Simulation summary

## Au4ZnHgGe2S8 (Pm)
GGA-PBEsol results
remark: doubtful: the cell and its end members may not have kept one structure
mixing enthalpy with respect to Pmn21 Au2HgGeS4 and Pmn21 Au2ZnGeS4: 3.445 meV/atom